{"compound": "monoclinic HfO2(-111), initially bare, with 10.7 HCl per nm² added", "system": "recoil ejection of HCl from the surface, outward-normal kick to the whole HCl, not covalently bound, Cl 2.95 Å below the topmost atom, 1.31 nm² surface cell at 0 K", "method": "r2SCAN molecular dynamics", "remark": "not checked against measurements", "residual outward E_trans of escaped HCl (est., E_recoil = 0.516 eV) [eV]": 0.12, "residual outward E_trans of escaped HCl (est., E_recoil = 0.86 eV) [eV]": 0.49}